AgCu9 (010) surface (C2/m), 7.2 Å film
functional: EAM (force field)
surface energy: 1.27 J/m2

Nb5Mo4Ru (110) surface (P4/mmm), 4.5 Å film
functional: DFT-r2SCAN
remark: doubtful
density of states within about 0.2 eV of the Fermi level: 1.335 states/eV per atom